Simulation summary

Compound; Case; Theory; Remark; Result
bare TiN(100); ordered monolayer of the thiol C11H22S (R-SH → RS* + ½ H2, R = undec-10-enyl); BEEF-vdW on rev-vdW-DF2 geometries; "not checked against measurements; a small difference, which magnifies errors"; "reaction energy per added molecule (on going from 3.20 to 3.74 per nm², negative if favourable) 0.4 eV; reaction energy per added molecule (on going from 3.74 to 4.48 per nm², negative if favourable) -3.0 eV"
bare θ-TaN(0001), ending in Ta; ordered monolayer of the thiol C18H38S (R-SH → RS* + ½ H2, R = octadecyl); rev-vdW-DF2; "not checked against measurements; the uncoated surface has a lower, rebuilt form; a small difference, which magnifies errors"; "reaction energy per added molecule (on going from 3.84 to 4.48 per nm², negative if favourable) -4.4 eV; reaction energy per added molecule (on going from 4.48 to 5.38 per nm², negative if favourable) -2.7 eV"
m-HfO₂(001) (hydroxylated, 7.6 bridging OH per nm²); ordered monolayer of the silanetriol C10H7F17O3Si (O-H* + R-Si(OH)3 → O-Si(OH)2R* + H2O, R = 1H,1H,2H,2H-perfluorodecyl); rev-vdW-DF2; "not checked against measurements; the silanes aren't cross-linked; a small difference, which magnifies errors"; reaction energy per added molecule (on going from 2.53 to 3.79 per nm², negative if favourable) -2.1 eV
unfunctionalized RuAl(110); ordered monolayer of the carboxylic acid C3H6O2 (R-COOH → RCOO* + ½ H2, R = ethyl); rev-vdW-DF2; "not checked against measurements; r2SCAN+rVV10's magnetism here may be an artefact; a small difference, which magnifies errors"; "reaction energy per added molecule (on going from 3.19 to 3.99 per nm², negative if favourable) -1.4 eV; reaction energy per added molecule (on going from 3.99 to 5.32 per nm², negative if favourable) -1.7 eV"
bare tetragonal SrTiO3(001), TiO2-ended; ordered monolayer of the carboxylic acid C19H38O2 (R-COOH → RCOO* + H*, R = octadecyl, H* on a surface anion); rev-vdW-DF2; "not checked against measurements; a small difference, which magnifies errors"; reaction energy per added molecule (on going from 3.30 to 4.95 per nm², negative if favourable) -2.3 eV
clean wurtzite ZnO(101̄0) slab; ordered monolayer of the phosphonic acid C12H11O3P (R-PO(OH)2 → RPO3H* + H*, R = biphenyl-4-yl, H* on a surface anion); optB88-vdW on rev-vdW-DF2 geometries; "not checked against measurements; a small difference, which magnifies errors; at one density or more, protons moved, so the layer isn't quite the equation's product"; "reaction energy per added molecule (on going from 2.39 to 2.98 per nm², negative if favourable) -4.3 eV; reaction energy per added molecule (on going from 2.98 to 3.98 per nm², negative if favourable) -3.4 eV"
bare Ta(110); ordered monolayer of the amine C6H7N (R-NH2 → RNH2*, R = phenyl); rev-vdW-DF2; "not checked against measurements; a small difference, which magnifies errors; at one density or more, not every molecule is bonded to the surface; at one density or more, a ring has leant over, and binds through its carbons"; "reaction energy per added molecule (on going from 3.72 to 4.35 per nm², negative if favourable) -1.5 eV; reaction energy per added molecule (on going from 4.35 to 5.21 per nm², negative if favourable) 3.6 eV"
unfunctionalized AlN(101̄0); ordered monolayer of the sulfonic acid C4H10O3S (R-SO3H → RSO3* + H*, R = butyl, H* on a surface anion); BEEF-vdW on rev-vdW-DF2 geometries; "not checked against measurements; a small difference, which magnifies errors"; "reaction energy per added molecule (on going from 2.59 to 3.24 per nm², negative if favourable) -5.1 eV; reaction energy per added molecule (on going from 3.24 to 4.32 per nm², negative if favourable) -2.5 eV"
bare rutile GeO₂(110); ordered monolayer of the amine C18H39N (R-NH2 → RNH2*, R = octadecyl); rev-vdW-DF2; "not checked against measurements; sensitive to the slab's thickness; a small difference, which magnifies errors"; reaction energy per added molecule (on going from 2.80 to 3.74 per nm², negative if favourable) -2.2 eV
bare rutile TiO₂(110); ordered monolayer of the phosphonic acid C11H25O4P (R-PO(OH)2 → RPO3H* + H*, R = 11-hydroxyundecyl, H* on a surface anion); BEEF-vdW on rev-vdW-DF2 geometries; "not checked against measurements; sensitive to the slab's thickness; a small difference, which magnifies errors; at one density or more, not every molecule is bonded to the surface; at one density or more, protons moved, so the layer isn't quite the equation's product"; reaction energy per added molecule (on going from 3.49 to 5.23 per nm², negative if favourable) -1.3 eV
bare Ru(10-10); ordered monolayer of the phosphonic acid C12H27O3P (R-PO(OH)2 → RPO3H* + ½ H2, R = dodecyl); rev-vdW-DF2; "not checked against measurements; a small difference, which magnifies errors"; reaction energy per added molecule (on going from 3.49 to 4.36 per nm², negative if favourable) -3.6 eV
pristine (111) facet of Pt; ordered monolayer of the phosphonic acid C8H19O3P (R-PO(OH)2 → RPO3H* + ½ H2, R = octyl); r2SCAN+rVV10 on rev-vdW-DF2 geometries; "not checked against measurements; a small difference, which magnifies errors; at one density or more, includes a rearrangement of the surface"; "reaction energy per added molecule (on going from 3.75 to 4.28 per nm², negative if favourable) -1.4 eV; reaction energy per added molecule (on going from 4.28 to 5.00 per nm², negative if favourable) -1.8 eV"
pristine (110) facet of Nb; ordered monolayer of the thiol C18H38S (R-SH → RS* + ½ H2, R = octadecyl); r2SCAN+rVV10 on rev-vdW-DF2 geometries; "not checked against measurements; a small difference, which magnifies errors"; "reaction energy per added molecule (on going from 3.72 to 4.34 per nm², negative if favourable) -4.5 eV; reaction energy per added molecule (on going from 4.34 to 5.21 per nm², negative if favourable) -3.4 eV"
pristine (111) facet of Al; ordered monolayer of the carboxylic acid C8H8O2 (R-COOH → RCOO* + ½ H2, R = benzyl); optB88-vdW on rev-vdW-DF2 geometries; "not checked against measurements; a thicker slab binds a little more weakly; a small difference, which magnifies errors"; "reaction energy per added molecule (on going from 3.63 to 4.15 per nm², negative if favourable) -1.2 eV; reaction energy per added molecule (on going from 4.15 to 4.84 per nm², negative if favourable) -2.1 eV"
pristine (111) facet of Rh; ordered monolayer of the carboxylic acid C12H25NO2 (R-COOH → RCOO* + ½ H2, R = 11-aminoundecyl); BEEF-vdW on rev-vdW-DF2 geometries; "not checked against measurements; a small difference, which magnifies errors"; "reaction energy per added molecule (on going from 4.02 to 4.60 per nm², negative if favourable) -0.5 eV; reaction energy per added molecule (on going from 4.60 to 5.36 per nm², negative if favourable) -2.3 eV"
pristine (111) facet of Au; ordered monolayer of the alcohol C12H26O (R-OH → RO* + ½ H2, R = dodecyl); optB88-vdW on rev-vdW-DF2 geometries; "not checked against measurements; without the herringbone reconstruction; a small difference, which magnifies errors"; "reaction energy per added molecule (on going from 3.92 to 4.58 per nm², negative if favourable) -1.1 eV; reaction energy per added molecule (on going from 4.58 to 5.49 per nm², negative if favourable) -0.3 eV"
bare rutile SnO₂(110); ordered monolayer of the phosphonic acid C12H11O3P (R-PO(OH)2 → RPO3H* + H*, R = biphenyl-4-yl, H* on a surface anion); r2SCAN+rVV10 on rev-vdW-DF2 geometries; "not checked against measurements; sensitive to the slab's thickness; a small difference, which magnifies errors; at one density or more, not every molecule is bonded to the surface; at one density or more, protons moved, so the layer isn't quite the equation's product; at one density or more, a proton has passed between the heads, so the equation gives their average form"; reaction energy per added molecule (on going from 3.11 to 4.66 per nm², negative if favourable) -1.8 eV
bare NiAl(110); ordered monolayer of the phosphonic acid C11H23O3P (R-PO(OH)2 → RPO3H* + ½ H2, R = undec-10-enyl); optB88-vdW on rev-vdW-DF2 geometries; "not checked against measurements; a small difference, which magnifies errors"; reaction energy per added molecule (on going from 3.46 to 4.33 per nm², negative if favourable) -4.3 eV
uncoated beta-Ga₂O₃(010); ordered monolayer of the sulfonic acid C18H38O3S (R-SO3H → RSO3* + H*, R = octadecyl, H* on a surface anion); BEEF-vdW on rev-vdW-DF2 geometries; "not checked against measurements; the uncoated surface has a lower, rebuilt form; a small difference, which magnifies errors"; "reaction energy per added molecule (on going from 1.46 to 2.91 per nm², negative if favourable) -3.3 eV; reaction energy per added molecule (on going from 2.91 to 4.37 per nm², negative if favourable) -2.9 eV"
pristine (100) facet of Cu; ordered monolayer of the phosphonic acid C11H23O3P (R-PO(OH)2 → RPO3H* + ½ H2, R = undec-10-enyl); rev-vdW-DF2; "not checked against measurements; a small difference, which magnifies errors; at one density or more, a proton has passed between the heads, so the equation gives their average form"; reaction energy per added molecule (on going from 4.51 to 5.26 per nm², negative if favourable) -2.1 eV
bare Co(0001); ordered monolayer of the sulfonic acid C10H5F17O3S (R-SO3H → RSO3* + ½ H2, R = 1H,1H,2H,2H-perfluorodecyl); r2SCAN+rVV10 on rev-vdW-DF2 geometries; "not checked against measurements; a small difference, which magnifies errors"; "reaction energy per added molecule (on going from 2.72 to 3.17 per nm², negative if favourable) -2.7 eV; reaction energy per added molecule (on going from 3.17 to 3.81 per nm², negative if favourable) -2.9 eV"
pristine (111) facet of Ag; ordered monolayer of the thiol C6HF5S (R-SH → RS* + ½ H2, R = pentafluorophenyl); r2SCAN+rVV10 on rev-vdW-DF2 geometries; "not checked against measurements; without the metal adatoms that real thiolates bind; a small difference, which magnifies errors"; "reaction energy per added molecule (on going from 2.78 to 3.47 per nm², negative if favourable) -1.4 eV; reaction energy per added molecule (on going from 3.47 to 3.97 per nm², negative if favourable) -0.7 eV"
unfunctionalized GaN(101̄0); ordered monolayer of the thiol C11H24OS (R-SH → RS* + H*, R = 11-hydroxyundecyl, H* on a surface anion); r2SCAN+rVV10 on rev-vdW-DF2 geometries; "not checked against measurements; a small difference, which magnifies errors"; "reaction energy per added molecule (on going from 2.43 to 3.04 per nm², negative if favourable) -4.1 eV; reaction energy per added molecule (on going from 3.04 to 4.06 per nm², negative if favourable) -4.1 eV"
pristine (110) facet of Mo; ordered monolayer of the thiol C11H25NS (R-SH → RS* + ½ H2, R = 11-aminoundecyl); r2SCAN+rVV10 on rev-vdW-DF2 geometries; "not checked against measurements; a small difference, which magnifies errors"; "reaction energy per added molecule (on going from 3.58 to 4.09 per nm², negative if favourable) -3.6 eV; reaction energy per added molecule (on going from 4.09 to 4.77 per nm², negative if favourable) -3.3 eV"